LAK on r2SCAN geometries predicts that an O atom (bonded to 4 In; 3.93 Å from the defect) at an O vacancy holding one H (charge -1; as H on metal; the missing O was bonded to 3 In and 1 Zn; nearest metals In at 1.7 Å, In at 2.3 Å, In at 2.5 Å, In at 2.5 Å and Zn at 3.5 Å) in amorphous indium-zinc oxide (1:1 In:Zn) (remark: such values missed their lab check; a learned potential made the glass; it may ionize in a larger cell; metals trap two of the electrons, and in HSE06 such forms are almost never as stable as charge +1) has a quadrupole coupling C_Q of ¹⁷O of -1.28 MHz.

r2SCAN predicts that H_i–F_i in baddeleyite-type HfO2 (net spin moment: 0 μB for charge 0, 1 μB for charge -1) (remark: one charge is never the lowest (negative U); one charge would lose its carrier to a band; the host also self-traps holes; such values missed their lab check) has an emission width at 0 K (hole capture at charge -1) of 0.51 eV.

ωB97M-V//ωB97X-D3(BJ) gives the gas-phase dissociation AlMe2Br → AlMe2 + Br (remark: not checked against measurements) a bond dissociation energy at 0 K of 4.59 eV.

rev-vdW-DF2 with HSE06 band edges gives Ga on Si's site in 4H-SiC (P63mc) (on the 2b site with 4 C neighbours at a mean 1.89 Å, with the pure elements as reservoirs) (remark: not checked against measurements) a formation energy with Fermi level in mid gap of 1.77 eV and a most stable charge with Fermi level in mid gap of -1 e.

scalar-relativistic r2SCAN gives an isolated pair of neutral Si and Ar atoms (lowest electronic state found, the interaction energy over the bare nuclei's repulsion) (remark: not checked against measurements) a screening function (1.6 Å apart) of 0.00291, a screening function (1.8 Å apart) of 0.00146, a screening function (2 Å apart) of 0.000719, a screening function (2.2 Å apart) of 0.000339, a screening function (2.4 Å apart) of 0.000140 and a screening function (2.6 Å apart) of 3.67e-05.

r2SCAN+rVV10 gives oxygen adsorbed on Cu(100) at a coverage of 0.25 monolayer (remark: the added element's arrangement is assumed) a work function of 5.12 eV.

HISS predicts that Si_N in AlN (net spin moment: 2 μB for charge +1, 1 μB for charge 0) has a mass-weighted displacement ΔQ between the charge states (+1/0) of 1.71 amu^½ Å and a largest displacement of an atom between the charge states (+1/0) of 0.24 Å.

r2SCAN gives a Ga atom (neighbours O at 1.79, 1.83, 1.91 and 1.91 Å; nearest metal Ga at 2.99 Å; 2.95 Å from the defect) at interstitial H (charge 0; as H on metal; nearest metals Zn at 1.9 Å, Ga at 2.2 Å, Ga at 2.8 Å, Ga at 2.9 Å and Ga at 3.0 Å) in amorphous gallium-zinc oxide (5:1 Ga:Zn) (remark: a learned potential made the glass; this method's Ga and In couplings were 30 to 70% too small in two measured radicals; the isotropic part lacks core polarization; this form is never the stable one in HSE06) an isotropic ⁶⁹Ga hyperfine coupling of -17.2 MHz, a principal ⁶⁹Ga hyperfine value (smallest in size) of -16.5 MHz, a principal ⁶⁹Ga hyperfine value (middle in size) of -17.3 MHz and a principal ⁶⁹Ga hyperfine value (largest in size) of -17.7 MHz.

r2SCAN gives Zr_B in cubic BAs a Bader charge of the Zr atom (defect charge +1) of 1.57 e.

detailed balance with unit sticking on optB88-vdW//rev-vdW-DF2 predicts that Al(C2H5)I2/γ-TiAl(110) (Al-terminated) (remark: the same calculation in rev-vdW-DF2 missed its lab check on binding energies; some starts fell apart, so it may be short-lived) has a log10 of the desorption rate constant in s⁻¹ (200 °C) of -2.4, a log10 of the desorption rate constant in s⁻¹ (300 °C) of 1.1 and a log10 of the desorption rate constant in s⁻¹ (400 °C) of 3.5.

transition-state theory on optB88-vdW//r2SCAN+rVV10 predicts that the reaction C3H9OSi* + H* → C3H10OSi at a full inhibitor layer of hexamethyldisilazane (bound by SiMe3(NHSiMe3) + H* → SiC3H9* + SiC3H11N; 2.7 per nm²) on amorphous Al2O3 film surface with an areal OH density of 7.2/nm² (surface cell area 1.11 nm²) (remark: r2SCAN+rVV10 missed its lab check on layers' densities and losses; one patch of a glass that a learned potential made; the slab has a lower form) has a log10 of the net rate per site in s⁻¹, ignoring competing reactions (150 °C) of 3.3, a log10 of the net rate per site in s⁻¹, ignoring competing reactions (250 °C) of 6.3, a log10 of the net rate per site in s⁻¹, ignoring competing reactions (350 °C) of 8.3 and a log10 of the net rate per site in s⁻¹, ignoring competing reactions (450 °C) of 9.7.

r2SCAN+rVV10 predicts that a free-standing (-111) film of 2 cation layers cut from monoclinic (P21/c) ZrO2 (with 4 × (O replaced by 2 F) on each face per 44 Å² cell) (remark: not checked against measurements; it may have no barrier to the lower form; only metastable) has a polar displacement of the cations relative to the anions in the film's middle (in-plane magnitude) of 0.020 Å and a polar displacement of the cations relative to the anions in the film's middle (out-of-plane magnitude) of 0.021 Å.